crystal & space group & case & theory & remark & result \\
\hline
Ru2Si & Pnma & C at an interstitial site adjacent to a Ru vacancy defect, vacancy on the 4c Ru site whose nearest neighbor is Si at 2.44 Å, in another hole beside the vacant site & DFT (PBEsol) & not checked against measurements & formation energy relative to that of another arrangement of the same pair -0.35 eV; ΔE_f relative to the most stable C site (Ru-rich limit set by E_f = 0 for a native defect) 1.26 eV; ΔE_f relative to the most stable C site (Si-rich limit set by E_f = 0 for a native defect) 0.58 eV; ΔE_f relative to the most stable C site (midpoint chemical potentials) 0.92 eV \\
CaSi & Cmcm & O at an interstitial site adjacent to a Ca vacancy defect, in a hole beside the vacant site & RPBE & not checked against measurements & formation energy relative to that of another arrangement of the same pair -0.36 eV; ΔE_f relative to the most stable O site (Ca-rich limit set by E_f = 0 for a native defect) 2.66 eV; ΔE_f relative to the most stable O site (Si-rich limit set by E_f = 0 for a native defect) 0.04 eV; ΔE_f relative to the most stable O site (midpoint chemical potentials) 1.15 eV \\